Calculations on the neutral point defect Se_{Ga} (site 1 of 4) in trigonal ordered Ga0.5Al0.5Se0.875S0.125 in P3m1 (48-atom cell, chemical potentials of the pure elements) with SevenNet-l3i5+D3(BJ) (machine-learned potential) yield a defect formation energy of 2.0 eV.

With AM05, we obtain for monoclinic ordered Zn0.5Cd0.5WSe4 in P2 a computed band gap of 0.0 eV.